Computed values

crystal, symmetry, theory, density of states within about 0.2 eV of the Fermi energy [states/eV per atom], average band velocity magnitude at E_F [10⁵ m/s]
LuTe, P63/mmc, PBEsol, 0.788, 4.047